compound & case & theory & remark & ¹¹⁵In NMR quadrupolar coupling parameter C_Q [MHz] & η$_{Q}$ \\
\hline
low-density amorphous InGaZnO$_{4}$ (5.24 g/cm³) & In atom (with a share of the trapped electrons; neighbours O at 2.14, 2.18, 2.22 and 2.47 Å; nearest metal In at 2.93 Å; 1.75 Å from the defect) at an O vacancy (charge 0; the missing O was bonded to 2 In and 1 Zn; nearest metals In at 1.6 Å, In at 1.7 Å, Zn at 2.2 Å, Ga at 3.2 Å and Zn at 3.3 Å) & HSE06 on r²SCAN geometries & such values missed their lab check, which had only other elements; a learned potential made the glass & -197 & 0.83 \\